| Crystal | Symmetry | Functional | Volume [Å³ per atom] |
|---|---|---|---|
| Dy₂S₄Zr | No. 65 | DFT (PBEsol) | 22 |